DFT results

At the DFT (LDA) level, Ge6AsNO8F6 (R3, No. 146) (remark: doubtful: it includes the strain energy of another functional's geometry) shows a mixing enthalpy with respect to R3 Ge3NO4F3 and R3 Ge3AsO4F3 of -12.45 meV/atom.